DFT results

* Fe2 Mn2 Si5 Ta2 (space group Ibam, No. 72), double counting: fixed, kelvin: 600: PBEsol+DMFT at 600 K with a fixed double counting magnetic ions' share of the states at the poorer edge of the gap by DMFT, taken as 0 if there is no gap or a wide band sets it 0.00 %